Calculated properties

Crystal; Symmetry; Case; Theory; Remark; Result
ZnGePAs; I212121; +2% uniaxial strain along [010], other dimensions held; GGA-PBE; -; "elastic strain energy 2.759 meV per atom; σ_uniaxial (tensile > 0) 2.074 GPa"
Al3AsP2; C222, orthorhombic; (001) plane strained biaxially by +0.8%; GGA-PBEsol; -; "elastic strain energy 0.959 meV per atom; average in-plane stress (σxx + σyy)/2 (tensile > 0) 0.930 GPa"
Mg2SnGeO6; R3; +2% biaxial strain in the (11-20) plane, other dimensions held; PBE+D3(BJ); -; "elastic strain energy 9.325 meV per atom; average in-plane stress (σxx + σyy)/2 (tensile > 0) 6.679 GPa"
S2Se2SnTa; P3m1, trigonal; -2.4% (0001) biaxial strain, out-of-plane dimension fixed; optB88-vdW; doubtful; elastic strain energy 13.88 meV per atom
HfO3Zn; R3c, rhombohedral; (11-20) plane strained biaxially by +1%; SevenNet-l3i5 (machine-learned potential); -; "elastic strain energy 1.826 meV per atom; average in-plane stress (σxx + σyy)/2 (tensile > 0) 2.428 GPa"
ordered In0.5Ga0.5As0.5Sb0.5; R3m, rhombohedral; +1.5% uniaxial deformation along [11-20]; DFT-LDA; -; "elastic strain energy 1.434 meV per atom; σ_uniaxial (tensile > 0) 1.153 GPa"
GeN2OSi; Cc, monoclinic; (001) plane strained biaxially by -1.5%; GGA-PBE; -; "elastic strain energy 4.984 meV per atom; average in-plane stress (σxx + σyy)/2 (tensile > 0) -3.674 GPa"
gamma-InSe; R3m; +2% uniaxial strain along [0001]; PBE+D3(BJ); -; "elastic strain energy 1.013 meV per atom; σ_uniaxial (tensile > 0) 0.533 GPa"